Calculated properties

| Compound | Space group | Case | Method | Remark | Result |
|---|---|---|---|---|---|
| SrRh$_2$SiGe | P4/nmm | - | HSE06 hybrid DFT | - | computed band gap 0.0 eV |
| SrAg$_4$Zn | P$\bar{6}$m2 | +1% (0001) biaxial strain | rMS-RPBEl | - | computed band gap 0.0 eV |
| Fe2Ni | P-3m1 | - | PET-OMat-S (machine-learned potential) | - | volume 11 Å³/atom |
| Fe$_3$Pt$_4$Si | I4/mmm | keeping the Fe$_3$Co$_4$Si lattice | r2SCAN meta-GGA | - | magnetic moment 1.1 μB/atom |
| ScSeF | C2/m | - | r2SCAN+D3(BJ) | doubtful: two programs disagree under rev-vdW-DF2 | mean distance from the Sc site to its first shell of neighbours 2.175 Å |
| ferroelectric orthorhombic ZrO$_2$ | - | -3% (010) biaxial strain | rigid-ion Morse (force field) | - | energy relative to the unstrained cell 36.53 meV/atom; mean in-plane stress, positive in tension -17.61 GPa |
| Ta6PdSn | P3 | - | DFT (PBEsol) | - | formation energy -0.1 eV/atom |
| TiAu$_6$Sn | C2/m | - | optB88-vdW | - | density of states within about 0.2 eV of the Fermi level 0.503 states/eV per atom |
| Mo$_2$IrGe$_2$ | P4/mbm | - | DFT (PBEsol) | - | volume 15 Å³/atom |
| CsUO3Br | P21/m | +2% uniaxial strain along [010] | DFT (PBEsol) | - | energy relative to the unstrained cell 2.320 meV/atom; uniaxial stress, positive in tension 1.561 GPa |
| MnPtNi$_2$N | P4/mmm | FM configuration | WC | - | density of states within about 0.4 eV of the Fermi level 0.991 states/eV per atom; spin polarisation near the Fermi level -5.19 %; largest spin moment on one atom 3.076 μB |
| Al$_4$BP$_5$ | R3m | - | optB88-vdW | - | computed smallest direct gap 1.158 eV |